Calculated properties

Hf3 O8 Sn1 (space group No. 2)
functional: HSE06, on the structure from r2SCAN
ion-clamped dielectric constant from the HSE06 hybrid functional: 4.23

Gd1 La2 O3 (space group No. 164)
functional: r2SCAN meta-GGA
formation enthalpy: -3.04 eV atom⁻¹